Computed values

## a Si dangling bond (backed by three Si) near the interface of Al2O3 on Si(001), 0.9 Å into the Si from interface 1, the upper (001) face of Si against Al2O3, total charge +1, reaction: Si-H + H in a bond of the channel → bare Si + H2
DFT-r2SCAN results
remark: one path at one site in one model; an end point may not be fully relaxed; more than one step, with one saddle converged; the same calculation in HSE06 missed its lab check
transition-state energy relative to the isolated neutral dangling bond, gas-phase H2 and a hole at the Si valence-band maximum: 0.58 eV

## Si dangling bond back-bonded to three Si atoms near the SiO2/Si(001) interface (model 3), 0.8 Å into the Si from interface 2, total charge +1, reaction: Si-H + H in a bond of the channel → bare Si + H2
DFT-r2SCAN results
remark: one path at one site in one model; the H2 is bound to the site; the same calculation in HSE06 missed its lab check
transition-state energy relative to the isolated neutral dangling bond, gas-phase H2 and a hole at the Si valence-band maximum: 0.75 eV
energy of the final state with respect to the bare neutral dangling bond, a free H2 molecule and a hole at the silicon valence band maximum: 0.43 eV